First-principles data

We ran r2SCAN on interstitial Au in amorphous HfO₂ (in charge state -1, EF = (E_VBM + E_CBM)/2, averaged over the most favourable site per cell) (remark: not checked against measurements; a learned potential made the glass; the glass settled further in some cells) and found that its heat of solution relative to bulk Au is 2.57 eV and its solution energy relative to a free Au atom is -0.86 eV.